{"formula": "MoSTe", "case": "sheet, two layers, parallel, S over Te", "xc": "PBE+D3(BJ)", "interlayer binding energy E_b of the two sheets [J m⁻²]": 0.376}
{"formula": "Ge4SSe3", "sg": "Pm", "xc": "rev-vdW-DF2", "E_f [eV atom⁻¹]": -0.28}
{"formula": "Co2PdPtNi2", "sg": "P3m1, #156", "case": "(1+1) SL", "xc": "EAM (force field)", "second-order elastic constant C44 [GPa]": 51.32}
{"formula": "HgAs2", "sg": "I4122", "xc": "r2SCAN meta-GGA", "V/N [A^3/atom]": 26.1}
{"formula": "tungsten digermanide", "sg": "I4/mmm, #139", "xc": "DFT (PBE)", "density of states within about 0.4 eV of the Fermi energy [states/eV per atom]": 0.288, "shear modulus (VRH average) [GPa]": 132.7, "Hill-averaged Young's modulus [GPa]": 316.8, "second-order elastic constant C11 [GPa]": 311.4, "second-order elastic constant C12 [GPa]": 117.8, "second-order elastic constant C13 [GPa]": 85.27}
{"formula": "AlVSe2S2", "sg": "P2/m", "case": "2 + 2 superlattice", "xc": "PBE+D3(BJ)", "E_f [eV atom⁻¹]": -0.75}
{"formula": "Cs2SnBr3Cl3", "sg": "R-3m, #166", "case": "(2+2) SL", "xc": "r2SCAN meta-GGA", "remark": "doubtful", "m_h* (harmonic average over directions) [m_e]": 1.552}
{"formula": "ZrTi", "sg": "P-3m1, #164", "case": "(4+4) SL", "xc": "DFT (PBEsol)", "density of states within about 0.4 eV of the Fermi energy [states/eV per atom]": 1.224}